{"formula": "wurtz-stannite Cu2MgSiS4", "case": "Se incorporated on the Si sublattice (Se_{Si}), 1-in-4 replacement", "xc": "r2SCAN meta-GGA", "unit-cell parameter a [Å]": 7.577, "b [Å]": 6.488, "lattice constant c [Å]": 6.221, "mean distance between the dopant and its 4 nearest neighbours [Å]": 2.447, "lattice volume change on a per-atom basis [%]": 2.581}
{"formula": "hexagonal AlMgB4", "sg": "P6/mmm", "case": "In incorporated on the Mg sublattice (In_{Mg}), 1-in-4 replacement", "xc": "r2SCAN meta-GGA", "unit-cell parameter a [Å]": 3.044, "lattice constant c [Å]": 6.786, "mean distance between the dopant and its 12 nearest neighbours [Å]": 2.554, "lattice volume change on a per-atom basis [%]": 2.268}
{"formula": "monoclinic Al3GaAs4", "sg": "Cm", "case": "B incorporated on the Ga sublattice (B_{Ga}) (site 1 of 2), 1-in-4 replacement", "xc": "r2SCAN meta-GGA", "unit-cell parameter a [Å]": 26.05, "b [Å]": 3.976, "lattice constant c [Å]": 6.893, "mean distance between the dopant and its 4 nearest neighbours [Å]": 2.190, "lattice volume change on a per-atom basis [%]": -2.747}
{"formula": "rhombohedral AlCu3Ag3", "sg": "R3m", "case": "Pd incorporated on the Ag sublattice (Pd_{Ag}) (site 3 of 3), 1-in-12 replacement", "xc": "r2SCAN meta-GGA", "unit-cell parameter a [Å]": 2.788, "lattice constant c [Å]": 45.30, "mean distance between the dopant and its 12 nearest neighbours [Å]": 2.722, "lattice volume change on a per-atom basis [%]": -0.575}